DFT results

Q: What does hybrid DFT (HSE06) give for Sr5N2Se2 (C2/m) (+3% biaxial strain in the (001) plane)?
A: The longest distance from Se to its first shell of neighbours is 3.284 Å and the strain normal to the (001) plane is -1.967 %.

Task: estimate the DFT (r2SCAN) result for Sb<sub>6</sub>TeSe<sub>3</sub> (Pm, monoclinic) ((100)-plane biaxial strain: +2.4%).
Answer: longest distance from Se to its first shell of neighbours 3.912 Å and strain normal to the (100) plane -1.199 %